{"compound": "CF2 on the bare nickel (111) surface", "system": "molecular adsorption, coverage 1.20 nm⁻²", "method": "rev-vdW-DF2", "min. d(C–Ni), adsorbate C to surface Ni [angstrom]": 1.91}
{"compound": "CH3N(C)CH2CH2N adsorbed on Al/Ni-terminated NiAl(110)", "method": "rev-vdW-DF2", "minimum bond length from adsorbed-species carbon to surface nickel [angstrom]": 1.89, "minimum bond length from adsorbed-species carbon to surface aluminum [angstrom]": 2.08, "minimum bond length from adsorbed-species nitrogen to surface aluminum [angstrom]": 1.89, "minimum bond length from adsorbed-species nitrogen to surface nickel [angstrom]": 2.04, "d_max(C-N) within the adsorbate [angstrom]": 1.46, "adsorbate C–C bond length [angstrom]": 1.54}